Computed values

cubic BaTiO3, +1.5% biaxial strain in the (001) plane / DFT-PBE (remark: doubtful) / hole mass (harmonic mean over directions) 1.196 m_e